{"formula": "reaction N2H4* → 2 NH2* on Ru(0001) precovered with 1.9 (MeCp) per nm²", "case": "lateral cell area: 1.59 nm²", "xc": "RPBE//rev-vdW-DF2", "remark": "the clean surface's cell may differ in width", "ΔEa,app (covered − clean), with gas-phase reference states [eV]": 0.58}